r2SCAN gives the (0001) OsAc4CI2 surface (space group #164) a surface energy γ of 0.30 J m-2.

r2SCAN predicts that the (10-12) Hf4AlN3 surface (space group #194) has a surface energy γ of 2.10 J m-2.

r2SCAN+rVV10 predicts that the (310) surface of Ac5InTe4 (space group I4/m) has a surface energy γ of 0.61 J m-2.

r2SCAN predicts that the (11-1) Sn2Rb6O7 surface (space group #4) (remark: may be polar) has a surface energy γ of 0.46 J m-2.

r2SCAN gives the (331) Zn4SeS3 surface (space group #215) a surface energy γ of 0.68 J m-2.

r2SCAN predicts that the (230) surface of MgAl2SiN4 (space group Pmn21) has a surface energy γ of 2.24 J m-2.

r2SCAN gives the (011) TaTiLuO6 surface (space group #14) a surface energy γ of 1.24 J m-2.

r2SCAN predicts that the (10-12) CaAs2O6 surface (space group #162) has a surface energy γ of 0.95 J m-2.

r2SCAN gives the (102) GaBa2LiP2H2 surface (space group #115) (remark: may be polar) a surface energy γ of 0.57 J m-2.

r2SCAN gives the (100) SnAl2HgAs4 surface (space group #121) a surface energy γ of 0.66 J m-2.

r2SCAN gives the (01-18) GaSc2S4 surface (space group #166) (remark: may be polar) a surface energy γ of 0.43 J m-2.

r2SCAN gives the (10-14) surface of NaRhS2 (space group R-3m) a surface energy γ of 0.64 J m-2.

r2SCAN gives the (010) Al3Cs3OSe5 surface (space group #2) (remark: perhaps lowered by a distortion) a surface energy γ of 0.13 J m-2.

r2SCAN predicts that the (110) ZnNiHoSi2 surface (space group #119) (non-spin-polarized) has a surface energy γ of 1.68 J m-2.

r2SCAN+rVV10 gives the (11-20) SnGa3NaP4 surface (space group #156) a surface energy γ of 1.07 J m-2.

r2SCAN predicts that the (100) Mg2LaLi surface (space group #131) has a surface energy γ of 0.84 J m-2.

r2SCAN+U gives the (10-14) surface of Ni4V2O9 (space group P-3c1) a surface energy γ of 0.97 J m-2.

r2SCAN+rVV10 gives the (10-11) In2SrP2 surface (space group #194) (remark: may be polar) a surface energy γ of 0.95 J m-2.

r2SCAN gives the (111) Co2TlTe2 surface (space group #65) a surface energy γ of 0.30 J m-2.

r2SCAN+rVV10 predicts that the (20-21) Mg2SrAs2 surface (space group #164) has a surface energy γ of 0.86 J m-2.

r2SCAN predicts that the (101) Zn5SeS4 surface (space group #119) has a surface energy γ of 0.61 J m-2.

r2SCAN predicts that the (111) Mg3GeN surface (space group #221) has a surface energy γ of 1.09 J m-2.

r2SCAN+D4 gives the (210) face of HBr (hydrogen bromide) (space group #62) a surface energy γ of 0.10 J m-2.

r2SCAN predicts that the (001) face of Ca2SnO4 (calcium orthostannate) (space group #26) (remark: may be polar) has a surface energy γ of 1.36 J m-2.